First-principles data

crystal; symmetry; theory; result; expt.
Ca4NiSe6; R-3c; r2SCAN meta-GGA; "mass density 4.306 g/cm3; average nearest-neighbour interatomic distance 2.658 Å; lattice constant a 11.46 Å; unit cell dimension c 14.09 Å; mean distance between the Se site and its first-shell neighbors 2.498 Å"; -
ordered Ga2S0.5Se2.5; C2/m; r2SCAN meta-GGA; "mass density 5.423 g/cm3; average nearest-neighbour interatomic distance 2.504 Å; lattice constant a 16.00 Å; b lattice parameter 3.695 Å; unit cell dimension c 7.586 Å; β (conventional cell) 105.5 degrees"; -
Hf6SnBi2; P-62m; r2SCAN meta-GGA; "mass density 13.01 g/cm3; average nearest-neighbour interatomic distance 2.903 Å; lattice constant a 7.651 Å; unit cell dimension c 4.047 Å; mean distance between the Hf site and its first-shell neighbors 3.131 Å"; -
Mo2Co5Ni; Amm2; DFT (PBEsol); "mass density 10.17 g/cm3; average nearest-neighbour interatomic distance 2.464 Å; lattice constant a 4.040 Å; b lattice parameter 5.064 Å; unit cell dimension c 8.700 Å; mean distance between the nickel site and the 12 closest atoms 2.504 Å"; -
GaSbSe; Cm; r²SCAN+rVV10; "mass density 5.095 g/cm3; average nearest-neighbour interatomic distance 2.514 Å; lattice constant a 15.58 Å; b lattice parameter 3.906 Å; unit cell dimension c 6.315 Å; β (conventional cell) 113.4 degrees"; -
AgSnSb; F-43m; r2SCAN meta-GGA; "mass density 7.338 g/cm3; average nearest-neighbour interatomic distance 2.947 Å; lattice constant a 6.806 Å; mean distance between the silver site and the 8 closest atoms 2.947 Å"; -
CsAuBr2I; I4/mmm; r2SCAN meta-GGA; "mass density 5.380 g/cm3; average nearest-neighbour interatomic distance 2.822 Å; lattice constant a 7.951 Å; unit cell dimension c 12.04 Å; mean distance between the gold site and the 6 closest atoms 2.878 Å"; a = 7.849, c = 11.407 Å (tetragonal distorted perovskite, powder X-ray diffraction)
VIrCoNi; Pmmm; DFT (PBEsol); "mass density 12.77 g/cm3; average nearest-neighbour interatomic distance 2.538 Å; lattice constant a 3.547 Å; b lattice parameter 3.630 Å; unit cell dimension c 3.644 Å; mean distance between the iridium site and the 12 closest atoms 2.551 Å"; -